Computed values

## chlorinated m-HfO2(-111) with 9.2 Cl/nm², ligand transfer Cl* + CH3COOH → CH3COO* + HCl, which hands CH3COO to a top Hf atom (originally bonded to 4 O and 3 Cl), lateral cell area of 1.31 nm²
r²SCAN+rVV10 results
remark: a far lower form of the product probably exists; includes the strain of a crowded layer; the product has a lower form
O-Hf distance of the newly formed bond in the product: 2.20 Å